DFT results

r2SCAN with half a core hole predicts that an O atom (of a hydroxyl; neighbours In at 2.18 Å (which has 5 O), In at 2.20 Å (6 O); H at 0.970 Å; 0.97 Å from the defect) at interstitial H (charge +1; as a hydroxyl; nearest metals In at 2.6 Å, In at 2.6 Å, Ga at 2.8 Å, Zn at 3.4 Å and In at 3.5 Å) in amorphous InGaZnO4 of low density (4.75 g/cm³) (1 eV broadening, energy scale calibrated to ZnO's measured peak) (remark: such values missed their lab check; a learned potential made the glass) has a X-ray absorption onset E_onset at the O K edge (0.25 Mb criterion) of 533.37 eV, an O K-edge absorption centroid position in the 528–548 eV window of 539.67 eV, an O K-edge NEXAFS peak position (1st of 3) of 536.2 eV, an energy of the 2nd of 3 maxima in the oxygen K-edge X-ray absorption spectrum of 539.9 eV and an energy of the 3rd of 3 peaks in the O K-edge XAS spectrum of 545.2 eV.